DFT-LDA gives BaPbHgO2Cl2 (Cm, #8) an average electron effective mass of 0.80 mₑ.